Calculated properties

- WSe$_3$ (space group #130): SevenNet-l3i5 (machine-learned potential) E$_f$ 0.03 eV/atom